DFT results

Calculations on interstitial H next to interstitial O in monoclinic ZrO2 [P21/c] (charge 0, spin 1/2, about C1 symmetry, nucleus: Zr with 8 O at 2.10 to 2.40 Å, 2.21 Å from the atom with the most spin) with PBEsol on HSE06 geometries (remark: this charge is never the stable one; the isotropic part lacks core polarization) yield a ⁹¹Zr anisotropic hyperfine coupling constant b (A∥ = a + 2b) of 0.44 MHz.